Computed values

r²SCAN predicts that hexagonal GdCo3Ni2 [P6/mmm] (remark: doubtful: it includes the strain energy of another functional's geometry) has an energy of mixing from GdCo5 and GdNi5 in the P6/mmm structure of 17.65 meV/atom.